- bare Ru(0001) versus methylated amorphous SiO2 (a model of SiOCH), with 2.8 Si-CH3 and 1.4 OH per nm², initial uptake of bis(ethylcyclopentadienyl)ruthenium after the inhibitor butanoic acid (100 Pa; a layer with a one-molecule gap in each cell wherever it stays, which leaves SiOCH with none), precursor at 10 Pa: transition-state theory on r²SCAN+rVV10 (no better than guessing on published processes) (remark: this method missed its lab check on sticking probabilities; first steps on ideal surfaces, not a film's selectivity; one patch of a glass that a learned potential made; the slab may have a lower form; this approach missed its lab check on selectivity; uptake on Ru(0001) is rough; uptake on SiOCH may be too high) base-10 logarithm of the uptake rate on Ru(0001) relative to SiOCH at 250 °C 0.1